First-principles data

PBEsol on HSE06 geometries gives an O substitutional on C (O_{C}) in 3C-SiC (3C polytype, charge +1, spin 1/2, about Td symmetry, nucleus: C with 4 Si at 1.88 to 1.89 Å, 4.66 Å from the atom with the most spin, mean of 12 alike) (remark: the cell is far too small for this state) an isotropic ¹³C hyperfine coupling a of 19.0 MHz, an axial ¹³C hyperfine coupling b (A∥ = a + 2b) of 0.04 MHz and a net spin on the atom (in its Voronoi cell) of 0.004 electrons.